Computed values

According to r2SCAN+D3(BJ), AlIn3Se8 [Cm] has a mean nearest-neighbour (NN) distance of indium for a coordination number of 5 of 2.709 Å and a mean nearest-neighbour (NN) distance of aluminum for a coordination number of 5 of 2.572 Å.